At the rev-vdW-DF2 level, transfer of CH₃CH from adsorbed Ru(CH₃CH) to the Ru(101̄1) surface, leaving a Ru adatom (remark: this method missed its lab check; an earlier saddle may be higher) shows a transition-state energy relative to the adsorbed reactant of 0.27 eV.